5-atom W cluster on bare C54 TiSi2, (001) face, most stable flat-lying geometry | r2SCAN+rVV10 (remark: the thin slab distorts; the surface is metastable, as it has a lower form) | r_min(W-W) within the cluster 2.49 angstrom | shortest distance to a surface Si atom 2.39 angstrom | net atomic charge summed over the cluster, Bader method -0.71 e | net Hirshfeld spin moment of the cluster 0.9 μB | metal–support adhesion energy of the whole cluster, with the free cluster held in its adsorbed shape (positive if bound) 18.06 eV